First-principles data

PBEsol predicts that hexagonal Hf2SiV3 (P63/mmc) has a shear modulus of 48 GPa and a Young's modulus of 131 GPa. PBEsol predicts that tetragonal Al4IrNi8PtTi2 (P4/mmm) has a shear modulus of 93 GPa and a Young's modulus of 242 GPa. r2SCAN gives tetragonal Ga2NTi5 (I4/mmm) a shear modulus of 66 GPa and a Young's modulus of 172 GPa. r2SCAN predicts that rhombohedral CSiTi2 (R-3m) has a shear modulus of 89 GPa and a Young's modulus of 227 GPa. r2SCAN predicts that cubic HfIrScZn (F-43m) has a shear modulus of 62 GPa and a Young's modulus of 163 GPa. r2SCAN predicts that cubic ordered CaTe0.125S0.875 (Fm-3m) has a shear modulus of 40 GPa and a Young's modulus of 97 GPa. r2SCAN gives monoclinic In3Pd7 (C2/m) a shear modulus of 49 GPa and a Young's modulus of 133 GPa. r2SCAN gives monoclinic BiHf2InO8 (P2) a shear modulus of 74 GPa and a Young's modulus of 193 GPa. r2SCAN gives rhombohedral InNi3Sn (R-3m) a shear modulus of 59 GPa and a Young's modulus of 154 GPa. r2SCAN gives hexagonal MgOSc3 (P63/mmc) a shear modulus of 63 GPa and a Young's modulus of 151 GPa. r2SCAN gives tetragonal Be2Ni3Zn2 (I4/mmm) a shear modulus of 83 GPa and a Young's modulus of 213 GPa. PBEsol predicts that tetragonal HfIn2Rh2Ru (P4mm) has a shear modulus of 64 GPa and a Young's modulus of 173 GPa. r2SCAN predicts that Rb3LiGe9 (P4) has a shear modulus of 6 GPa and a Young's modulus of 16 GPa. PBEsol predicts that Zr3Ti3BeGe2 (P-62m) has a shear modulus of 78 GPa and a Young's modulus of 195 GPa. r2SCAN gives Ta2Ge (I4/mcm) a shear modulus of 97 GPa and a Young's modulus of 254 GPa. r2SCAN+U gives rhombohedral CuLaO3 (R-3c) a shear modulus of 71 GPa and a Young's modulus of 187 GPa. r2SCAN gives cubic MnN4Sc3 (Pm-3m) a shear modulus of 159 GPa and a Young's modulus of 380 GPa. r2SCAN predicts that Sc4CN3 (P4/mmm) has a shear modulus of 134 GPa and a Young's modulus of 328 GPa. PBEsol gives beta-SiZr (Cmcm) a shear modulus of 99 GPa and a Young's modulus of 245 GPa. r2SCAN gives orthorhombic B3V2 (Cmcm) a shear modulus of 253 GPa and a Young's modulus of 591 GPa. r2SCAN predicts that monoclinic C5Ta6 (C2/m) has a shear modulus of 183 GPa and a Young's modulus of 452 GPa. r2SCAN gives PdHf3O8 (P2) a shear modulus of 78 GPa and a Young's modulus of 205 GPa. When WB (β, orthorhombic Bf CrB-type, Cmcm) is measured, the Young's modulus is 608 GPa. r2SCAN gives WB (Fm-3m) a shear modulus of 189 GPa and a Young's modulus of 474 GPa. r2SCAN gives monoclinic BiLaO12Ta2Y2 (P2/c) a shear modulus of 63 GPa and a Young's modulus of 166 GPa.